Computed values

- As1 Co1 Mn1 (Pmm2): DFT-PBEsol lattice constant a 3.521 Å, b 3.541 Å, lattice parameter c 5.949 Å, theoretical density 8.453 g/cm³, average nearest-neighbor distance 2.335 Å, minimum nearest-neighbour distance 2.316 Å
- Bi1 I6 Y1 (R3), atomically thin sheet, layer number N = 1: HSE06@PBE theoretical band gap E_g 3.94 eV
- thortveitite-type In2Si2O7: PBE0@PBE theoretical band gap E_g 5.47 eV
- ordered Cd0.5Zn0.5Se (P3m1), neutral zinc interstitial (Zn_i), 32-atom host supercell, chemical potentials taken from the elemental phases: DFT-PBE (remark: doubtful: it includes the strain energy of another functional's geometry) formation energy 2.11 eV